Task: estimate the r2SCAN result for Y$_{6}$As$_{2}$P$_{3}$Te (C2/m, #12) (remark: metallic, and in good metals electrons carry most of the heat).
Answer: B/G 1.44, longitudinal wave velocity 5.62 km/s, shear-wave speed c$_{s}$ 3.38 km/s, v$_{m}$ 3.73 km/s, Debye temperature 383 K and lower limit of lattice thermal conductivity 0.82 W/m·K